Compound & Symmetry & Functional & Volume [Å³/atom] \\
\hline
Zr$_4$Ta$_2$Si$_3$C$_2$ & #5 & GGA-PBEsol & 17 \\
Pb$_2$SnSSe$_2$ & #44 & r2SCAN meta-GGA & 28 \\
Ta$_7$NbC$_4$ & #6 & PET-OMat-S (machine-learned potential) & 14 \\
ZnHg$_2$SSe$_2$ & #36 & GGA-PBEsol & 25 \\
Pd2Pt6Si & Immm & r2SCAN meta-GGA & 15 \\
Zr3ZnO & Cmcm & GGA-PBEsol & 16 \\
Sr3TaN3 & Cmcm & HSE06 hybrid DFT & 20 \\
Ti$_4$Ni$_3$PtGe$_4$ & #215 & SevenNet-0 (machine-learned potential) & 16 \\
Ti3VCN3 & R3m & r2SCAN meta-GGA & 9 \\
LuBiO4 & P2/c & GGA-PBEsol & 13 \\
NiCu$_3$Ru$_5$ & #44 & GGA-PBEsol & 12 \\
Ti$_6$PdSb & #200 & HSE06 hybrid DFT & 17 \\
VMo$_8$ & #139 & SevenNet-0 (machine-learned potential) & 16 \\
Ag$_5$Al & #12 & MACE-MPA-0 (machine-learned potential) & 17 \\
MgLaSn & Fmmm & vdW-DF-C09 & 28 \\
BaSrBi$_4$O$_{12}$ & #12 & SevenNet-l3i5 (machine-learned potential) & 17 \\